Calculated properties

Crystal, Space group, System, Method, Result
Bi1 Zr5(100) surface, "Cmmm, no. 65", -, r2SCAN meta-GGA, work function 3.71 eV
B20 RuGe, P213, (210) surface, r2SCAN meta-GGA, surface energy 1.87 J/m2